First-principles data

compound  space group  case  method  density of states within about 0.2 eV of the Fermi energy [states/eV per atom]
In5N2P3  Cm  -3% biaxial strain in the (11-20) plane  BLYP  0.068
cubic Laves phase Ir$_2$Y  -  biaxial ε$_∥$ = +1%, (001) plane  DFT-PBE  0.608